Computed values

## D03 Fe3Ga
optB86b-vdW results
isotropic shear modulus: 59.2 GPa
isotropic Young's modulus: 161 GPa
isotropic Poisson's ratio: 0.357
elastic constant C11: 204 GPa
elastic constant C12: 178 GPa
elastic constant C13: 178 GPa

## MAX-phase AlNTi2
r2SCAN+D4 results
volume: 13 Å³/atom

## rock-salt SnTe
HSEsol results
remark: negative for an imaginary frequency, so the structure is unstable in this method; without LO-TO splitting
highest zone-center phonon: -42 cm-1
expt.: zone-centre TO phonon = 3.2 meV (rock salt, 4 K)

## stibiocolumbite (NbO4Sb)
RPBE results
formation energy: -2.0 eV/atom